Calculated properties

[r²SCAN+rVV10] GeSb2Te4 [R3m]: lattice constant a = 4.241 angstrom, length of lattice vector c = 42.03 angstrom, calculated density = 6.289 g cm⁻³, average nearest-neighbor distance = 2.964 angstrom [experimental value: GeSb2Te4 (stable, layered, R-3m): density 6.467 g/cm³ (calculated from lattice parameters)]
[PBEsol] Ca1 In2 [No. 194], +1.5% biaxial strain in the (10-10) plane: average volume per atom = 26.7 A^3/atom
[PBEsol] ordered Ga0.5Al0.5N [No. 26], -1% uniaxial strain along [010]: average volume per atom = 10.9 A^3/atom
[PBE] Au1 Ga2 Zn2 [No. 37]: longest center-to-vertex distance in the Zn coordination polyhedron = 3.067 angstrom